First-principles data

In experiments on bulk InSb (sphalerite, F-43m), the band gap is 0.17 eV (300 K, direct). With rSCAN, we obtain for the (110) surface of zinc-blende InSb (space group F-43m) (13.8 Å film) a theoretical band gap of 0.75 eV.
Calculations on Mo4Se7S (space group #160) with PBE+D3(BJ) yield a volume of 19.4 Å³/atom.
With r2SCAN meta-GGA, we obtain for AgLiS (space group #139) a formation energy of -0.77 eV/atom.
With DFT (PBEsol), we obtain for Pb3S2Se (space group P-3m1) a lowest optical phonon at the zone centre (negative if imaginary) of 45.48 cm⁻¹.
Calculations on a (100) film of MnFeB2 (about 7 Å thick (on the ordered crystal's own axes), with V for the outermost Fe) with DFT (PBE) yield a magnetic moment of 0.84 μB/atom.
Calculations on the marcasite-type CuSe2 (010) surface (12.2 Å film) with DFT (PBE) (remark: doubtful: it includes the strain energy of another functional's geometry) yield a surface energy of 0.16 J/m2.
With DFT-LDA, we obtain for a Pb dopant on an Al site (PbAl) (3-fold site) in Al2NP (space group #156) (1 in 18) a theoretical widest gap near the Fermi level of 0.575 eV and a theoretical gap between filled and empty levels of 0.000 eV.
Calculations on an isolated sheet of 1T-NbS2 (1 layer) with optB88-vdW yield a density of states within about 0.2 eV of the Fermi level of 0.614 states/eV per atom.
With PBE0@PBE, we obtain for SnPbO2 (space group #99) a theoretical band gap of 1.86 eV.
Calculations on the Al2InSb3 (010) surface (space group #44) (13.5 Å film) with DFT (PBE) yield a surface energy of 0.53 J/m2.
With DFT (PBE), we obtain for the PtTiSi (010) surface (space group #62) (3.8 Å film) a mean distance to the nearest neighbour of 2.519 Å, a distance between the film's outermost nuclei of 2.429 Å and a shortest distance between two atoms of 2.487 Å.
With DFT (PBE), we obtain for the AlIn2Sb2As (100) surface (space group #44) (4.4 Å film) (remark: doubtful: it includes the strain energy of another functional's geometry) a surface energy of 0.33 J/m2.
With DFT (PBE), we obtain for a neutral O vacancy (site 4 of 4) in HfZrTi2O8 (space group Cmm2) (24-atom cell) a theoretical widest gap near the Fermi level of 2.161 eV and a theoretical gap between filled and empty levels of 0.000 eV.
Calculations on the IrMn3 (0001) surface (space group #194) (6.0 Å film) with DFT-LDA (remark: doubtful: it includes the strain energy of another functional's geometry) yield a surface energy of 3.72 J/m2.
Calculations on the neutral Sb vacancy (VSb) (site 3 of 3) in BiSb3Te6 (space group #8) (30-atom cell) with PBE+D3(BJ) yield a density of states within about 0.4 eV of the Fermi level of 0.252 states/eV per atom.
Calculations on the Ga3P2As (010) surface (space group #44) (11.7 Å film) with HSE06@PBE yield an electron affinity of 3.96 eV.